DFT results

A Bi substitutional on Si (BiSi) in beta-Si3N4 (net charge -2, electron spin 1/2, roughly Cs local symmetry) was studied in r2SCAN on HSE06 geometries, where its total spin population on the Bi atoms equals 0.49 electrons, its total spin population on the N atoms equals 0.42 electrons and its total spin population on the Si atoms equals 0.09 electrons.

A Bi substitutional on In (BiIn) in cubic In2O3 (net charge +1, electron spin 1/2, host In site with 6 bonds to O averaging 2.19 Å, symmetry close to C2) was studied in PBEsol on HSE06 geometries, where its total spin population on the Bi atoms equals 0.16 electrons, its total spin population on the In atoms equals 0.04 electrons and its total spin population on the O atoms equals 0.80 electrons.